1. LiAg2Sb in I4/mmm: GGA-PBEsol formation energy from the elements -0.2 eV per atom
2. Pb$_3$As$_4$O$_9$ in R3m: HSE formation energy from the elements -1.2 eV per atom